First-principles data

V_S–2H complex near the a-Al$_2$O$_3$/monolayer MoS$_2$ interface, 1.5 Å from interface 1, on the MoS$_2$ monolayer side by HISS (remark: one site in one model; the same calculation in HSE06 missed its lab check) => E$_t$ − E$_V$ (+2/+1, ML MoS$_2$) 0.57 eV, E$_t$ − E$_V$ (+1/0, ML MoS$_2$) 1.04 eV
V_S–Cl pair near the amorphous SiO$_2$/1L MoS$_2$ heterointerface, 1.5 Å from interface 1, on the MoS$_2$ monolayer side by r²SCAN+rVV10 (remark: one site in one model; the same calculation in HSE06 missed its lab check) => E$_t$ − E$_V$ (+1/0, ML MoS$_2$) 1.22 eV
O vacancy with 2 La in place of 2 Hf beside it near the interface of amorphous HfO2 on monolayer MoS2, within non-crystalline HfO$_2$, 1.1 Å from interface no. 1 by TASK (remark: one site in one model; one charge is only metastable; the defect moves or rebonds away from this site; a nearby site is lower; a lower state of another sort isn't counted; includes a wider rearrangement of the stack; involves a charge at which the stack's own anions bond to each other; the same calculation in HSE06 missed its lab check) => E$_t$ − E$_V$ (+2/+1, ML MoS$_2$) -0.40 eV